First-principles data

Q: What does LAK with a full core hole on r2SCAN geometries give for an O atom (neighbours Ga at 1.88 Å (which has 4 O), Ga at 2.00 Å (3 O), Zn at 2.08 Å (4 O), Zn at 2.30 Å (4 O); 2.47 Å from the defect) at an O vacancy (charge 0; the missing O was bonded to 2 Ga and 2 Zn; nearest metals Ga at 1.5 Å, Zn at 1.8 Å, Zn at 1.9 Å, Ga at 2.4 Å and Zn at 3.5 Å) in a-InGaZnO₄ (cooling rate 3 K/ps) (remark: such values missed their lab check; a learned potential made the glass)?
A: The E_onset(with defect) − E_onset(without defect) for the same atom's O K-edge absorption is -0.03 eV and the O K-edge absorption centroid shift relative to the same atom without the defect is -0.41 eV.